Calculated properties

Crystal  Symmetry  Case  Functional  Result
CaPb2SnTe4  P2/m  +2.4% uniaxial strain along [001], other dimensions held  DFT-HSE06  lowest Γ-point phonon frequency excluding acoustic modes (imaginary reported as negative) -38.16 1/cm
Na2HgSiSe4  I-42m  -  DFT-PBEsol  me* 0.17 mₑ